SevenNet-0 (machine-learned potential) predicts that CaNi2Sb2 [#139] (remark: without LO-TO splitting) has a top optical phonon of 182 cm-1.